Calculated properties

DFT (r2SCAN) run on NiAgCu4 intermetallic (No. 164) finished: heat of formation = 0.11 eV per atom
r2SCAN+SOC run on Ag2GeSnTe4 (No. 42), neutral H interstitial (H_{i}), 32-atom supercell finished: DOS near EF (about ±0.4 eV) = 0.200 states/eV per atom